Simulation summary

Task: estimate the GGA-PBEsol result for the Mg-Hf-Pt-Bi compound MgHfPt2Bi2 (I-42d).
Answer: DOS near EF (about ±0.4 eV) 0.143 states/eV per atom, polycrystalline shear modulus in the Voigt-Reuss-Hill approximation 40.28 GPa, VRH Young's modulus 107.5 GPa, single-crystal elastic constant C11 158.0 GPa, single-crystal elastic constant C12 83.87 GPa and single-crystal elastic constant C13 81.62 GPa

Task: estimate the LDA result for Se substituting for S in Zr3N2S (P63/mmc) (1 in 6).
Answer: DOS near EF (about ±0.4 eV) 0.305 states/eV per atom

Task: estimate the GGA-PBEsol result for the Ca-Pt-Ag compound Ca6Pt5Ag (Cmmm).
Answer: calculated energy gap 0.00 eV

Task: estimate the HISS result for Hf substituting for Nb in Ba3FeNb2O9 (P-3m1) (1 in 6).
Answer: total spin moment per cell 13 μ_B and maximum local spin moment 3.844 μ_B

Q: What does r²SCAN give for a neutral Ni-on-Ga antisite (site 3 of 3) in Ca2Ni3CuGa4 (P-4m2) (30-atom cell, from the pure elements)?
A: The defect formation energy is 1.22 eV.

Q: What does MGGAC give for Pd2Si (Fm-3m)?
A: The DOS near EF (about ±0.4 eV) is 0.449 states/eV per atom.

Q: What does r²SCAN give for the Fe-Pt-Ni compound Fe3Pt2Ni (C2/m)?
A: The polycrystalline longitudinal sound velocity is 4.840 km s⁻¹, the transverse wave speed cT in a polycrystalline solid is 2.397 km s⁻¹ and the Debye temperature (elastic) is 339.2 K.

Q: What does HSE03+SOC give for the (110) facet of Ta-Pt compound TaPt2 (I4/mmm) (thickness t = 4.8 Å)?
A: The calculated energy gap is 0.00 eV.

Task: estimate the SevenNet-0 (machine-learned potential) result for LaYTaNbO8 (C2).
Answer: transverse wave speed cT in a polycrystalline solid 2.747 km s⁻¹ and Debye temperature (elastic) 385.5 K

Task: estimate the GGA-PBEsol result for the Cr_Mn defect in Ta-Mn-Rh compound TaMn4Rh (F-43m) (on 1 of 16 sublattice sites) (remark: doubtful: the average over energy may be far from the value at the Fermi level itself, and can even change the other way).
Answer: DOS near EF (about ±0.4 eV) 1.193 states/eV per atom

Q: What does GGA-PBEsol give for Sn2SiGe3(100) surface (I-4m2) (slab thickness 8.4 Å, H-passivated)?
A: The ionization energy is 4.36 eV.

Q: What does r²SCAN give for silver gallium telluride (AgGaTe2) (I-42d)?
A: The lattice constant a is 6.364 angstrom and the unit-cell parameter c is 12.13 angstrom.
When it is measured, a = 6.301, c = 11.96 Å (chalcopyrite, 298 K).